DFT results

When TlIBr2 (space group R-3m) is calculated with r²SCAN+rVV10, the electron density of states mass is 1.6 m_e, the effective density of conduction states at 300 K is 4.9e+19 per cm³, the distance to the next conduction band is 2.98 eV, the hole mass is 2.6 m_e, the hole density of states mass is 14 m_e and the effective density of valence states at 300 K is 1.3e+21 per cm³. When MoCoRu2 (space group P4/mmm) is calculated with r²SCAN (remark: metallic, and in good metals electrons carry most of the heat), the electronic thermal conductivity by Wiedemann Franz at 300 K is 55 W/(m K), the bulk over shear modulus is 1.85, the longitudinal sound speed is 6.36 km/s, the transverse sound speed is 3.56 km/s, the mean sound speed is 3.96 km/s, the Debye temperature is 499 K and the minimum lattice thermal conductivity is 1.3 W/(m K).